formula & space group & case & functional & remark & energy measured from that of the Cm ordering with an unlike-pair fraction of 54% [meV atom⁻¹] \\
\hline
YSc$_2$AlN$_4$ & No. 1 & P1 chemical order, 58% hetero-pairs & HSE & doubtful: it includes the strain energy of another functional's geometry & 27.04 \\